At the Boltzmann equation in PET-MAD, on a structure that the potential relaxed and DFT didn't level, rhombohedral intermetallic Cs₈AuTl₆In₅ in #167 (temperature: 300) shows a mean width of the phonons, as a share of their frequency, at 300 K by the Boltzmann equation in a learned potential of 7.60 %.
At the Boltzmann equation in PET-MAD, on a structure that the potential relaxed and DFT didn't level, orthorhombic silver barium gallium selenide (AgBa₃GaSe₅) in #62 (temperature: 300) shows a mean width of the phonons, as a share of their frequency, at 300 K by the Boltzmann equation in a learned potential of 10.89 %.
According to Boltzmann equation in PET-OMat, on a structure that the potential relaxed and DFT didn't, monoclinic GaV₂O₄F in #12 (temperature: 300) has a mean width of the phonons, as a share of their frequency, at 300 K by the Boltzmann equation in a learned potential of 1.29 %, a share of the lattice thermal conductivity that is tunnelling between modes at 300 K by the Boltzmann equation in a learned potential of 2.66 %, a share of the heat-carrying phonons' scattering that is by four-phonon collisions at 300 K by the Boltzmann equation in a learned potential of 5.1 % and a free path beyond which half of the heat is carried at 300 K by the Boltzmann equation in a learned potential of 32.2 nm.
According to Boltzmann equation in PET-OMat, on a structure that the potential relaxed and DFT didn't, rhombohedral Pb₈MnSi₆O₂₁ in #167 (temperature: 300) has a mean width of the phonons, as a share of their frequency, at 300 K by the Boltzmann equation in a learned potential of 12.00 %.
According to Boltzmann equation in PET-MAD, on a structure that the potential relaxed and DFT didn't, KVO3 in Pbcm (temperature: 300) has a mean width of the phonons, as a share of their frequency, at 300 K by the Boltzmann equation in a learned potential of 8.66 %.
According to Boltzmann equation in PET-MAD, on a structure that the potential relaxed and DFT didn't, orthorhombic Tl₂SiTe₄ in #62 (temperature: 300) has a mean width of the phonons, as a share of their frequency, at 300 K by the Boltzmann equation in a learned potential of 8.61 %.
At the Boltzmann equation in PET-MAD, on a structure that the potential relaxed and DFT didn't level, tetragonal AgAuInGaTe₄ in #82 (temperature: 300) shows a mean width of the phonons, as a share of their frequency, at 300 K by the Boltzmann equation in a learned potential of 27.10 %.
According to Boltzmann equation in PET-OMat, on a structure that the potential relaxed and DFT didn't, Tb₂Hf₂O₇ pyrochlore (temperature: 300) has a mean width of the phonons, as a share of their frequency, at 300 K by the Boltzmann equation in a learned potential of 26.00 %.
At the Boltzmann equation in PET-OMat, on a structure that the potential relaxed and DFT didn't level, CsCoMn2O6 in P-31m (temperature: 300) shows a mean width of the phonons, as a share of their frequency, at 300 K by the Boltzmann equation in a learned potential of 0.99 %, a share of the lattice thermal conductivity that is tunnelling between modes at 300 K by the Boltzmann equation in a learned potential of 1.41 %, a share of the heat-carrying phonons' scattering that is by four-phonon collisions at 300 K by the Boltzmann equation in a learned potential of 5.0 % and a free path beyond which half of the heat is carried at 300 K by the Boltzmann equation in a learned potential of 40.2 nm.
According to Boltzmann equation in PET-MAD, on a structure that the potential relaxed and DFT didn't, tetragonal yttrium oxyfluoride in #85 (temperature: 300) has a mean width of the phonons, as a share of their frequency, at 300 K by the Boltzmann equation in a learned potential of 8.15 %.
At the Boltzmann equation in PET-MAD, on a structure that the potential relaxed and DFT didn't level, cubic thallium barium gallium telluride (Tl₃BaGaTe₄) in #218 (temperature: 300) shows a mean width of the phonons, as a share of their frequency, at 300 K by the Boltzmann equation in a learned potential of 9.06 %.
According to Boltzmann equation in PET-MAD, on a structure that the potential relaxed and DFT didn't, Cs2CuVO4 in C2/m (temperature: 300) has a mean width of the phonons, as a share of their frequency, at 300 K by the Boltzmann equation in a learned potential of 9.00 %.
At the Boltzmann equation in PET-MAD, on a structure that the potential relaxed and DFT didn't level, hexagonal sodium titanium chloride (NaTi₂Cl₉) in #176 (temperature: 300) shows a mean width of the phonons, as a share of their frequency, at 300 K by the Boltzmann equation in a learned potential of 9.90 %.
According to Boltzmann equation in PET-MAD, on a structure that the potential relaxed and DFT didn't, Be6B2S in Immm (temperature: 300, grain: 20) has a mean width of the phonons, as a share of their frequency, at 300 K by the Boltzmann equation in a learned potential of 2.90 %, a share of the lattice thermal conductivity that is tunnelling between modes at 300 K by the Boltzmann equation in a learned potential of 4.89 %, a share of the heat-carrying phonons' scattering that is by four-phonon collisions at 300 K by the Boltzmann equation in a learned potential of 13.6 % and a free path beyond which half of the heat is carried at 300 K by the Boltzmann equation in a learned potential of 27.2 nm.
According to Boltzmann equation in PET-OMat, on a structure that the potential relaxed and DFT didn't, orthorhombic barium chromium vanadium oxide (BaCr₂VO₆) in #36 (temperature: 300) has a mean width of the phonons, as a share of their frequency, at 300 K by the Boltzmann equation in a learned potential of 1.62 %, a share of the lattice thermal conductivity that is tunnelling between modes at 300 K by the Boltzmann equation in a learned potential of 7.97 %, a share of the heat-carrying phonons' scattering that is by four-phonon collisions at 300 K by the Boltzmann equation in a learned potential of 5.6 % and a free path beyond which half of the heat is carried at 300 K by the Boltzmann equation in a learned potential of 10.4 nm.
At the Boltzmann equation in PET-OMat, on a structure that the potential relaxed and DFT didn't level, tetragonal copper hafnium oxide (Cu₂HfO₄) in #88 (temperature: 300) shows a mean width of the phonons, as a share of their frequency, at 300 K by the Boltzmann equation in a learned potential of 1.67 %, a share of the lattice thermal conductivity that is tunnelling between modes at 300 K by the Boltzmann equation in a learned potential of 5.41 %, a share of the heat-carrying phonons' scattering that is by four-phonon collisions at 300 K by the Boltzmann equation in a learned potential of 4.0 % and a free path beyond which half of the heat is carried at 300 K by the Boltzmann equation in a learned potential of 41.0 nm.
At the Boltzmann equation in PET-MAD, on a structure that the potential relaxed and DFT didn't level, orthorhombic silver metasilicate in #29 (temperature: 300) shows a mean width of the phonons, as a share of their frequency, at 300 K by the Boltzmann equation in a learned potential of 11.80 %.
According to Boltzmann equation in PET-MAD, on a structure that the potential relaxed and DFT didn't, Ag3Sn2Ge3As6 in I-43m (temperature: 300) has a mean width of the phonons, as a share of their frequency, at 300 K by the Boltzmann equation in a learned potential of 9.02 %.
According to Boltzmann equation in PET-MAD, on a structure that the potential relaxed and DFT didn't, triclinic La₄Se₂SO₈ in #2 (temperature: 300) has a mean width of the phonons, as a share of their frequency, at 300 K by the Boltzmann equation in a learned potential of 14.18 %.
According to Boltzmann equation in PET-MAD, on a structure that the potential relaxed and DFT didn't, ZnV2O6 in C2/m (temperature: 300) has a mean width of the phonons, as a share of their frequency, at 300 K by the Boltzmann equation in a learned potential of 12.82 %.
According to Boltzmann equation in PET-MAD, on a structure that the potential relaxed and DFT didn't, cubic thallium arsenic selenide in #198 (temperature: 300) has a mean width of the phonons, as a share of their frequency, at 300 K by the Boltzmann equation in a learned potential of 8.58 %.
At the Boltzmann equation in PET-OMat, on a structure that the potential relaxed and DFT didn't level, rhombohedral bismuth molybdenum oxide (Bi₇Mo₇O₃₀) in #146 (temperature: 300) shows a mean width of the phonons, as a share of their frequency, at 300 K by the Boltzmann equation in a learned potential of 8.63 %.
At the Boltzmann equation in PET-MAD, on a structure that the potential relaxed and DFT didn't level, cubic cesium sodium scandium bromide (Cs₂NaScBr₆) in #225 (temperature: 300) shows a mean width of the phonons, as a share of their frequency, at 300 K by the Boltzmann equation in a learned potential of 15.80 %.
At the Boltzmann equation in PET-MAD, on a structure that the potential relaxed and DFT didn't level, triclinic potassium sodium phosphide (KNaP₆) in #1 (temperature: 300) shows a mean width of the phonons, as a share of their frequency, at 300 K by the Boltzmann equation in a learned potential of 9.50 %.
At the Boltzmann equation in PET-MAD, on a structure that the potential relaxed and DFT didn't level, triclinic thallium antimony sulfide in #2 (temperature: 300) shows a mean width of the phonons, as a share of their frequency, at 300 K by the Boltzmann equation in a learned potential of 9.34 %.
According to Boltzmann equation in PET-OMat, on a structure that the potential relaxed and DFT didn't, tetragonal magnesium nickel oxide (MgNiO₂) in #123 (temperature: 300, grain: 20) has a mean width of the phonons, as a share of their frequency, at 300 K by the Boltzmann equation in a learned potential of 1.57 %, a share of the lattice thermal conductivity that is tunnelling between modes at 300 K by the Boltzmann equation in a learned potential of 0.97 %, a share of the heat-carrying phonons' scattering that is by four-phonon collisions at 300 K by the Boltzmann equation in a learned potential of 7.8 % and a free path beyond which half of the heat is carried at 300 K by the Boltzmann equation in a learned potential of 223.0 nm.
At the Boltzmann equation in PET-OMat, on a structure that the potential relaxed and DFT didn't level, cubic vanadium(II) fluoride in #205 (temperature: 300) shows a mean width of the phonons, as a share of their frequency, at 300 K by the Boltzmann equation in a learned potential of 1.07 %, a share of the lattice thermal conductivity that is tunnelling between modes at 300 K by the Boltzmann equation in a learned potential of 2.85 %, a share of the heat-carrying phonons' scattering that is by four-phonon collisions at 300 K by the Boltzmann equation in a learned potential of 7.9 % and a free path beyond which half of the heat is carried at 300 K by the Boltzmann equation in a learned potential of 22.9 nm.
According to Boltzmann equation in PET-OMat, on a structure that the potential relaxed and DFT didn't, orthorhombic cesium nickel oxide (CsNiO₂) in #64 (temperature: 300) has a mean width of the phonons, as a share of their frequency, at 300 K by the Boltzmann equation in a learned potential of 14.27 %.
At the Boltzmann equation in PET-MAD, on a structure that the potential relaxed and DFT didn't level, tetragonal AgBaCuSiTe₄ in #82 (temperature: 300) shows a mean width of the phonons, as a share of their frequency, at 300 K by the Boltzmann equation in a learned potential of 8.13 %.
According to Boltzmann equation in PET-MAD, on a structure that the potential relaxed and DFT didn't, tetragonal thallium beryllium tin telluride (Tl₂BeSnTe₄) in #121 (temperature: 300) has a mean width of the phonons, as a share of their frequency, at 300 K by the Boltzmann equation in a learned potential of 21.26 %.
According to Boltzmann equation in PET-MAD, on a structure that the potential relaxed and DFT didn't, hexagonal lead telluride in #194 (temperature: 300) has a mean width of the phonons, as a share of their frequency, at 300 K by the Boltzmann equation in a learned potential of 12.28 %.
According to Boltzmann equation in PET-MAD, on a structure that the potential relaxed and DFT didn't, GaGe2Si4As in C2/m (temperature: 300) has a mean width of the phonons, as a share of their frequency, at 300 K by the Boltzmann equation in a learned potential of 0.42 %, a share of the lattice thermal conductivity that is tunnelling between modes at 300 K by the Boltzmann equation in a learned potential of 0.64 %, a share of the heat-carrying phonons' scattering that is by four-phonon collisions at 300 K by the Boltzmann equation in a learned potential of 7.3 % and a free path beyond which half of the heat is carried at 300 K by the Boltzmann equation in a learned potential of 413.1 nm.